Ni3Mo2O8(TeO3) [C2/m] / r²SCAN / incompressibility 108 GPa
TaNbO2N2 [C2/m] / r²SCAN / incompressibility 220 GPa
LaCu3Si2 [C2/m] / r²SCAN / incompressibility 113 GPa
UMn [Fd-3m] / r²SCAN / incompressibility 97 GPa
ordered Cs0.5Li0.5F [C2/c] / r2SCAN+rVV10 / incompressibility 36 GPa
Y2ZrN3 [I4/mmm] / r²SCAN / incompressibility 194 GPa
La2Cu2Al [C2/c] / r²SCAN / incompressibility 62 GPa
angelellite (Fe4O3(AsO4)2) / r2SCAN+U / incompressibility 131 GPa
Mg2ZnN2 [I4/mmm] / r²SCAN / incompressibility 92 GPa
Y3CuSnSe7 [P63] / r2SCAN+rVV10 / incompressibility 57 GPa
Sc2Ir3Al [Cmmm] / r²SCAN / incompressibility 200 GPa
PdPtSi2 [P21/m] / r²SCAN / incompressibility 175 GPa
MnP-type NiGe / PBEsol / incompressibility 156 GPa
AgGa5S8 [P-42m] / r²SCAN / incompressibility 45 GPa
Zr6IrSb2 [P-62m] / r²SCAN / incompressibility 126 GPa
Fe3CoB4 [Pm] / r²SCAN / incompressibility 238 GPa
Cu2ZnSiTeS3 [Pmn21] / r²SCAN / incompressibility 76 GPa
Hf3Te2 [I4/mmm] / r2SCAN+rVV10 / incompressibility 56 GPa
RbY3Te4 [P63/mmc] / r2SCAN+rVV10 / incompressibility 44 GPa
Y2Co3 [Cmce] / r2SCAN+rVV10 / incompressibility 93 GPa
Hf4ZrC4 [C2/m] / r²SCAN / incompressibility 198 GPa
Ca2RuIrO6 [C2/m] / r²SCAN / incompressibility 177 GPa
AgGe2Te3 [C2/m] / r2SCAN+rVV10 / incompressibility 35 GPa
MgZn2Te3 [Cmc21] / r²SCAN / incompressibility 45 GPa